First-principles data

LAK on r2SCAN geometries predicts that an O atom (bonded to 2 Ga and 1 Zn at 1.83 to 2.07 Å) in low-density non-crystalline InGaZnO4 (mass density 4.75 g/cm³) (pristine structure from quench run 6) (remark: such values missed their lab check; a learned potential made the glass) has a C_Q(¹⁷O) of -4.59 MHz.
HSE06 on r2SCAN geometries gives an O atom (bonded to 2 Ga and 1 Zn; 3.66 Å from the defect) at an O vacancy (charge 0; the missing O was bonded to 1 In, 1 Ga and 2 Zn; nearest metals Ga at 1.5 Å, Zn at 1.5 Å, Zn at 2.3 Å, In at 2.7 Å and Ga at 3.4 Å) in amorphous InGaZnO_x (In/Ga/Zn molar ratio 1/3/2) (remark: such values missed their lab check; a learned potential made the glass) a C_Q(¹⁷O) of 4.57 MHz.
LAK on r2SCAN geometries predicts that an O atom (bonded to 3 In and 1 Ga; 2.82 Å from the defect) at an O vacancy holding one H (charge -1; as H on metal; the missing O was bonded to 1 In and 2 Ga; nearest metals Ga at 1.9 Å, Ga at 2.1 Å, In at 2.2 Å, In at 3.5 Å and Ga at 3.7 Å) in amorphous In-Ga oxide (In:Ga = 1:1) (remark: such values missed their lab check; a learned potential made the glass; metals trap two of the electrons, and in HSE06 such forms are almost never as stable as charge +1) has a C_Q(¹⁷O) of 2.77 MHz.
LAK on r2SCAN geometries predicts that an O atom (bonded to 1 In and 3 Zn; 3.06 Å from the defect) at an O vacancy (charge +2; the missing O was bonded to 1 In, 1 Ga and 2 Zn; nearest metals Zn at 2.0 Å, Ga at 2.1 Å, In at 2.3 Å, Zn at 2.8 Å and Zn at 3.0 Å) in amorphous In-Ga-Zn oxide (In:Ga:Zn = 5:1:6) (remark: such values missed their lab check; a learned potential made the glass) has a C_Q(¹⁷O) of 1.48 MHz.